Calculated properties

Calculations on a surface Hf atom (bonded to 6 O, and to Br of the adsorbate; 1.8 Å below the adsorbate-free surface's top heavy atom) beside the adsorbed product of the step O-H* + O-HfBr3* → (O)2HfBr2* + HBr (earlier: HfBr4 binds at O-H and loses Br as HBr) on hydroxyl-covered monoclinic HfO2(-111) with OH densities of 2.3 nm⁻² (terminal) and 2.3 nm⁻² (bridging) (adsorbate coverage of 0.76 per nm²) with r2SCAN on r2SCAN+rVV10 geometries (remark: the product may have lower forms) yield a net Bader charge of the hafnium atom in the ground state of 2.62 e and a QTAIM charge of Hf in the presence of the core hole, including the hole's charge of 2.74 e.